Calculated properties

Compound & Symmetry & Case & Theory & Calculated Eg [eV] & experimental value \\
\hline
InGaP2O8 & C2 & - & DFT-PBEsol & 3.68 & - \\
Ca7Be & P-6m2 & - & DFT-PBEsol & 0.00 & - \\
TaRh & P2₁/m, No. 11 & - & DFT-HSE06 & 0.00 & TaRh (phase not stated): band gap = 0 eV (a metal, no gap) \\
Al₂NP & P3m1, No. 156 & -0.8% (11-20) biaxial strain & HSEsol & 0.26 & - \\
chalcostibite CuSbS2 & Pnma & at 4 GPa & DFT-r2SCAN & 0.96 & CuSbS2 (Pnma) at ambient pressure: band gap = 1.5 eV \\
Ta3Nb4 & I4/mmm & +1.5% biaxial strain in the (110) plane & optB86b-vdW & 0.00 & - \\
L12 Pt₃Ag & Pm-3m, No. 221 & uniaxial [001] strain of -0.8% & DFT-r2SCAN & 0.00 & - \\
NaAgSe & F-43m, No. 216 & - & TASK & 1.31 & - \\
Ca₆ZrSe₈ & Fm-3m, No. 225 & +1.2% (111) biaxial strain & DFT-PBEsol & 1.49 & - \\
Ta8Pd & I4/mmm & at 3 GPa & DFT-HSE06 & 0.00 & - \\
Al₄CSO₃ & Cmc2₁, No. 36 & - & DFT-HSE06 & 5.21 & - \\
Cs₂AgAuTiS₄ & C222, No. 21 & at p = 1 GPa & MS-PBEl & 1.51 & - \\
Pb7Se4Te3 & R3m & - & HISS & 1.00 & - \\
HfV₂WN₄ & Pmm2, No. 25 & - & r2SCAN+rVV10 & 0.00 & - \\
thallium(I) hexafluoroarsenate & R-3, No. 148 & +1.5% (11-20) biaxial strain & GW (G0W0 from PBEsol) & 8.77 & - \\
GaAl2P2As & P3m1 & - & evGW@r2SCAN & 2.27 & - \\